Calculated properties

[r2SCAN ΔSCF on r2SCAN+rVV10 geometries] hydroxyl-covered monoclinic ZrO₂(1̄11) with a bridging OH density of 4.5 × 10¹⁴ cm⁻², surface Zr atom (bonded to 6 O, and to As of the adsorbate; 1.6 Å below the adsorbate-free surface's top heavy atom) beside intact adsorbed AsH3, coverage 0.75 per nm² (remark: its lab check passed, but had no case like this; its calibration, in a metal, may not carry over; less sure for a transition metal in a compound): Zr 3d5/2 core ionization energy (relative to the vacuum level of the surface with no adsorbate, calibrated using one experimental peak) = 185.84 eV